DFT results

Compound & Space group & Case & Theory & Remark & Density of states N(E) averaged over approximately E_F ± 0.2 eV [states/eV per atom] \\
\hline
In₂Ni & I4/mcm & (101) facet, d_slab = 10.5 Å & GGA-PBE & doubtful & 0.609 \\